hexagonal BaSr2Ga2Al3 (P6_3/mmc), mercury-for-gallium substitution, sublattice concentration 1/8 | BEEF-vdW | electronic density of states near the Fermi level (within about 0.4 eV) 0.453 states/eV per atom
tetragonal CaScTiPt2 (I-4m2), tantalum-for-scandium substitution, sublattice concentration 1/5 | r²SCAN+SOC | electronic density of states near the Fermi level (within about 0.4 eV) 0.664 states/eV per atom
tetragonal Sr2Ir4GeSb3 (P-4m2), neutral vacancy on the antimony sublattice (4-fold site), 30-atom simulation cell | DFT-HSE06 (remark: doubtful: the average over energy may be far from the value at the Fermi level itself, and can even change the other way) | electronic density of states near the Fermi level (within about 0.4 eV) 0.366 states/eV per atom
hexagonal Zr2Fe3Si (P6_3/mmc), hafnium-for-zirconium substitution, 8.33% Hf-doped | DFT-r2SCAN | electronic density of states near the Fermi level (within about 0.4 eV) 0.437 states/eV per atom | spin polarisation near the Fermi level 7.48 % | net μ_spin per cell 25.13 μ_B | highest spin magnetic moment among all atomic sites 2.019 μ_B
tetragonal Hf4NbZn5 (P4/mmm), neutral vacancy on the hafnium sublattice (next to 5 Hf, 1 Nb and 8 Zn), 40-atom simulation cell | r²SCAN+SOC | electronic density of states near the Fermi level (within about 0.4 eV) 0.543 states/eV per atom
Li2CaY3S6 (C2/m) | DFT-HSE06 | electronic density of states near the Fermi level (within about 0.4 eV) 0.203 states/eV per atom | Voigt–Reuss–Hill shear modulus 39.51 GPa | VRH-averaged elastic modulus E 97.23 GPa | highest Γ-point phonon frequency of the simulation cell 303.6 1/cm | ΔH_mix relative to CaYS2 (R-3m) and LiYS2 (R-3m) -0.518 meV atom⁻¹ | VRH Poisson's ratio 0.230
rock-salt hafnium(IV) carbide, neutral vacancy on the hafnium sublattice, 54-atom simulation cell | DFT-r2SCAN (remark: doubtful: the cell's symmetry or starting geometry may have kept it from a lower structure) | electronic density of states near the Fermi level (within about 0.4 eV) 0.204 states/eV per atom
tetragonal CaRhGa3 (I4mm), neutral gallium-on-rhodium antisite defect, 25-atom simulation cell | DFT-PBEsol | electronic density of states near the Fermi level (within about 0.4 eV) 0.436 states/eV per atom
cubic Cs2NaTiF6 (Fm-3m) | rMS-RPBEl | electronic density of states near the Fermi level (within about 0.4 eV) 0.420 states/eV per atom | spin polarisation near the Fermi level 100 % | highest spin magnetic moment among all atomic sites 0.925 μ_B
tetragonal RhPdZnGa (P4mm), neutral rhodium-on-palladium antisite defect, 32-atom simulation cell | DFT-PBEsol | electronic density of states near the Fermi level (within about 0.4 eV) 0.311 states/eV per atom
tetragonal HfTiCu2Ge4 (P4mm), neutral vacancy on the hafnium sublattice, 32-atom simulation cell | DFT (LDA) | electronic density of states near the Fermi level (within about 0.4 eV) 0.433 states/eV per atom
hexagonal ZrNi6Si4 (P-6m2), germanium-for-silicon substitution (6-fold site), 12.5% Ge-doped | MGGAC (remark: doubtful: the average over energy may be far from the value at the Fermi level itself, and can even change the other way) | electronic density of states near the Fermi level (within about 0.4 eV) 0.485 states/eV per atom
Ti4FeZn (P4/mmm), neutral Fe vacancy, 24-atom cell | r²SCAN+rVV10 | electronic density of states near the Fermi level (within about 0.4 eV) 0.784 states/eV per atom
RuRh2Pd (P4/mmm), Cu substituting for Ru, 1 in 8 | DFT-PBEsol | electronic density of states near the Fermi level (within about 0.4 eV) 1.187 states/eV per atom
MgNi5As2 (C2/m) | DFT-PBEsol | electronic density of states near the Fermi level (within about 0.4 eV) 0.628 states/eV per atom
Ti2Pt2Se7Te (Pm), neutral Pt-on-Ti antisite (site 2 of 2), 24-atom cell | DFT-r2SCAN | electronic density of states near the Fermi level (within about 0.4 eV) 0.277 states/eV per atom
trigonal ordered Ge1.5Si3.5C (P3m1), indium-for-germanium substitution (next to 1 Ge and 3 Si), sublattice concentration 1/12 | r²SCAN+SOC | electronic density of states near the Fermi level (within about 0.4 eV) 0.108 states/eV per atom
monoclinic LaPdGa2Si (C2), indium-for-silicon substitution, sublattice concentration 1/5 | r²SCAN+rVV10 | electronic density of states near the Fermi level (within about 0.4 eV) 0.295 states/eV per atom
monoclinic CrAl5 (C2/c), molybdenum-for-chromium substitution, sublattice concentration 1/6 | DFT-HSE06 | electronic density of states near the Fermi level (within about 0.4 eV) 0.267 states/eV per atom
BaIr2BAs (I4mm) | DFT-HSE06 | electronic density of states near the Fermi level (within about 0.4 eV) 0.230 states/eV per atom
monoclinic Y2Pt6P (C2/m) | SG4 | electronic density of states near the Fermi level (within about 0.4 eV) 0.383 states/eV per atom
monoclinic Hf10PtSb5 (C2), neutral vacancy on the hafnium sublattice (6-fold site), 32-atom simulation cell | DFT-HSE06 | electronic density of states near the Fermi level (within about 0.4 eV) 0.523 states/eV per atom
tetragonal ScPt6Al (P4/mmm), neutral interstitial boron atom, 32-atom simulation cell | SCAN+rVV10 | electronic density of states near the Fermi level (within about 0.4 eV) 0.450 states/eV per atom
rhombohedral MgSc4PtCu2 (R-3m), neutral vacancy on the copper sublattice, 32-atom simulation cell | optB88-vdW | electronic density of states near the Fermi level (within about 0.4 eV) 0.863 states/eV per atom
cubic NbCo4Ni (F-43m), neutral vacancy on the nickel sublattice, 24-atom simulation cell | DFT-PBEsol | electronic density of states near the Fermi level (within about 0.4 eV) 1.423 states/eV per atom | spin polarisation near the Fermi level -51.45 % | net μ_spin per cell 15.32 μ_B | highest spin magnetic moment among all atomic sites 1.042 μ_B
rhombohedral Ti2W2C3 (R3m), neutral vacancy on the carbon sublattice (next to 6 W), 28-atom simulation cell | DFT-PBEsol (remark: doubtful: the average over energy may be far from the value at the Fermi level itself, and can even change the other way) | electronic density of states near the Fermi level (within about 0.4 eV) 0.392 states/eV per atom
tetragonal Ba2RhPdGa (P4/nmm), neutral vacancy on the gallium sublattice, 30-atom simulation cell | DFT-r2SCAN | electronic density of states near the Fermi level (within about 0.4 eV) 0.457 states/eV per atom
SrPdSb (P63/mmc) | BEEF-vdW | electronic density of states near the Fermi level (within about 0.4 eV) 0.700 states/eV per atom
monoclinic ordered Zr1.5Ti0.5B (Cm) | mBEEF | electronic density of states near the Fermi level (within about 0.4 eV) 0.759 states/eV per atom | ΔH_mix relative to Zr2B (C2/m) and Ti2B (C2/m) 38.42 meV atom⁻¹
orthorhombic B3InSb3As (Pmm2) | DFT-PBEsol | electronic density of states near the Fermi level (within about 0.4 eV) 0.241 states/eV per atom
Y4RuIr2 (R-3m), neutral Ir interstitial, 28-atom cell | DFT-HSE06 | electronic density of states near the Fermi level (within about 0.4 eV) 0.366 states/eV per atom
Sn3Ge5 (Pmm2), neutral Ge vacancy (site 1 of 3), 32-atom cell | DFT-r2SCAN | electronic density of states near the Fermi level (within about 0.4 eV) 0.233 states/eV per atom